Compound  Symmetry  Functional  Result
B₄O₅S  C2, monoclinic  PBE  density 0.79 g/cm³; energy above competing phases -5 meV/atom; cohesive energy 6.43 eV/atom
LiGaSi₂N₄  Pmn2₁, orthorhombic  the Bethe-Salpeter equation (on r2SCAN's bands)  binding energy of the lowest singlet exciton by the Bethe-Salpeter equation 0.280 eV; height of the first bright exciton above the lowest singlet 196 meV